DFT results

a Si vacancy near the interface of Al2O3 on Si(001), 8.6 Å into the Si from interface 2, the lower (001) face of Si against Al2O3, at a site bonded to 4 Si by TASK (remark: one site in one model; shallow levels aren't counted; a nearby site is lower; a lower state of another sort isn't counted; a broken-symmetry spin state) → thermodynamically stable charge state with the Fermi level at the Si valence band maximum 0.00 e, stable charge state with the Fermi level at the conduction band minimum of Si -2 e